First-principles data

compound, space group, case, theory, a-axis lattice constant [Å], unit cell dimension b [Å], c [Å], calculated density [g/cc], ⟨dNN⟩ [Å], shortest W nearest-neighbour distance [Å]
WMoSe2Te2, "Imm2, No. 44", +3% uniaxial strain parallel to [001], PBE+D3(BJ), 3.373, 26.60, 6.018, 8.524, 2.600, 2.544